r2SCAN+rVV10 run on (100)-oriented orthorhombic Pb2SnSe3 surface (space group Cmmm, orthorhombic), 9.1 Å thick film (remark: doubtful: it includes the strain energy of another functional's geometry) finished: surface energy = 0.35 J/m2
SCAN+rVV10 run on V2W5, (001) thin film, ~14 Å thick ({310} of the parent cubic lattice) finished: density of states within about 0.2 eV of the Fermi level = 0.615 states/eV per atom
DFT-PBEsol run on TiPd2 (space group I4/mmm), (001) surface, 8.6 Å film finished: calculated band gap = 0.00 eV
DFT-PBEsol run on In3GaAsSb3 (space group R3m) finished: volume = 31.5 Å³/atom
DFT-HSE06 run on (001)-oriented monoclinic Fe2Ni5 surface (space group C2/c, monoclinic), 12.7 Å thick film finished: calculated band gap = 0.00 eV
PET-MAD-S 1.6 (machine-learned potential) run on cubic Fr2NaTlCl6 (space group Fm-3m, cubic) finished: formation energy = -1.81 eV/atom
r2SCAN+SOC run on (11-20)-oriented trigonal MgCd3S3Se surface (space group P3m1, trigonal), 6.2 Å thick film (remark: doubtful: it includes the strain energy of another functional's geometry) finished: surface energy = 0.47 J/m2
HISS run on (110)-oriented tetragonal TaPd surface (space group P4/mmm, tetragonal), 5.9 Å thick film finished: work function = 4.29 eV
r2SCAN+D3(BJ)-ATM run on orthorhombic ScCuZrSe4 (space group Imma, orthorhombic), Y_Sc, 1 of 4 replaced finished: substitution energy = -0.31 eV
PET-MAD-S 1.6 (machine-learned potential) run on tetragonal Y2ScRh3 (space group P4/mmm, tetragonal) finished: elastic constant C44 = 41.92 GPa, Poisson's ratio (Hill average) = 0.340, longitudinal speed of sound in a polycrystal = 4.570 km/s, transverse speed of sound in a polycrystal = 2.252 km/s, elastic Debye temperature = 283.4 K
r2SCAN+D3(BJ)+SOC run on (010)-oriented monoclinic HfNb2Sn surface (space group P21/m, monoclinic), 3.6 Å thick film (remark: doubtful: it includes the strain energy of another functional's geometry) finished: surface energy = 2.28 J/m2
MACE-MPA-0+D3(BJ) (machine-learned potential) run on trigonal ZrPtS3Se (space group P3m1, trigonal), Cl_S (site 3 of 3), 1 of 12 replaced finished: substitution energy = -0.54 eV
PET-OMat-S (machine-learned potential) run on trigonal MoSeTe (space group P-3m1, trigonal), neutral Te_Se (site 1 of 2), 36-atom supercell, referenced to the pure elements (remark: doubtful: it includes the strain energy of another functional's geometry) finished: formation energy = 0.60 eV
DFT-r2SCAN run on chalcopyrite ZnGeP2, Ga_Zn, 1 of 10 replaced finished: lattice constant a = 5.445 Å, lattice constant c = 10.77 Å, mean distance from the doped site to its 4 nearest neighbours = 2.370 Å, change in volume per atom = 0.263 %
DFT-r2SCAN run on MgSc3In2, (10-10) thin film, thickness ≈ 9 Å, indexed as {211} in the underlying cubic cell, Pb substituted for the outermost In finished: density of states within about 0.2 eV of the Fermi level = 0.948 states/eV per atom
DFT-r2SCAN run on tetragonal CeSbTe (space group P4/nmm, tetragonal) (remark: doubtful: the cell isn't fully relaxed) finished: density of states within about 0.2 eV of the Fermi level = 1.746 states/eV per atom, spin polarisation near the Fermi level = 90.24 %, largest spin moment on one atom = 0.899 μB
MS-PBEl run on trigonal AlAsSiS (space group P3m1, trigonal), 2D sheet, thickness 1 layer finished: electron effective mass = 0.73 m_e
DFT-HSE06 run on α-B (space group R-3m) finished: calculated widest gap near the Fermi level = 2.041 eV, calculated gap between filled and empty levels = 2.041 eV [experiment: B (phase not stated): band gap = 1.55 eV (298 K)]
DFT (LDA) run on monoclinic BaAgCuSeS (space group C2/m, monoclinic) finished: volume = 21.4 Å³/atom
SOGGA run on orthorhombic V6NiPt3 (space group Amm2, orthorhombic) finished: formation energy = -0.38 eV/atom
DFT-PBEsol run on VMo4 (space group C2/m), (010) surface, 6.6 Å film finished: density of states within about 0.2 eV of the Fermi level = 1.109 states/eV per atom
DFT-r2SCAN run on monoclinic SrCuBiSe3 (space group P21/m, monoclinic) finished: formation energy = -0.99 eV/atom
DFT-PBEsol run on (010)-oriented orthorhombic IrPTe surface (space group Pca21, orthorhombic), 6.1 Å thick film finished: electron affinity = 4.32 eV
r2SCAN+SOC run on tetragonal CuO (space group P42/mmc, tetragonal), Bi_Cu, 1 of 16 replaced finished: density of states within about 0.4 eV of the Fermi level = 0.552 states/eV per atom
DFT-PBEsol run on tetragonal BeTe (space group P42/mnm, tetragonal), S_Te, 1 of 16 replaced finished: substitution energy = -1.08 eV
DFT (LDA) run on orthorhombic YWN2 (space group Pnma, orthorhombic), O_N (next to 3 W and 3 Y), 1 of 16 replaced (remark: doubtful: it includes the strain energy of another functional's geometry) finished: substitution energy = -1.73 eV
DFT-PBEsol run on orthorhombic CaEuFe4Si4 (space group Cmmm, orthorhombic) finished: mean distance from Eu to its 16 nearest neighbours = 3.101 Å
DFT-PBEsol run on rock-salt InP, Sb_P, 1 of 16 replaced finished: density of states within about 0.4 eV of the Fermi level = 0.507 states/eV per atom
DFT-r2SCAN run on TaNbSi2P2 (space group P4mm), neutral P vacancy (next to 1 Nb, 4 P and 4 Ta), 24-atom cell, from the pure elements finished: formation energy = 2.52 eV
SevenNet-0 (machine-learned potential) run on ZrNbO4 (space group I41md) finished: formation energy = -2.87 eV/atom
DFT-PBEsol run on (100)-oriented monoclinic Ba2CoB2O6 surface (space group C2/m, monoclinic), 4.2 Å thick film (remark: not the ground state) finished: ionization potential = 2.56 eV
PET-OMAD-S+D3(BJ) (machine-learned potential) run on monoclinic InAl2Ga3Te3Se3 (space group Cm, monoclinic) finished: formation energy = -0.38 eV/atom